DFT results

## a-Zn$_{28.9}$Si$_{9.6}$Ga$_{5.3}$O$_{56.1}$
r2SCAN+rVV10 results
remark: a learned potential made the glass
mass density: 4.621 g/cm3
E: 89.790 GPa
average cation coordination number: 4.169
bond length (mean): 1.896 Å
energy of formation from the elements: -2.029 eV/atom

## amorphous Zn42Sn27W18Si13 oxide
r2SCAN+rVV10 results
remark: a learned potential made the glass
mean Born charge of O: -1.94 e
mean Born charge of Si: 3.34 e
mean Born charge of Sn: 4.07 e
mean Born charge of W: 5.25 e
mean Born charge of Zn: 2.25 e

## a-Ti$_{24.1}$Nb$_{6.5}$Bi$_{2}$O$_{67.4}$
r2SCAN+rVV10 results
remark: a learned potential made the glass; this method failed its lab check; its conductivities tend to be low
Allen-Feldman thermal conductivity at 300 K: 1.03 W/(m K)
heat diffusivity at 300 K: 0.414 mm²/s

## amorphous Sn80In20 oxide
r2SCAN+rVV10 results
remark: a learned potential made the glass
electronic contribution to the dielectric constant: 4.31
ε$_{s}$: 15.1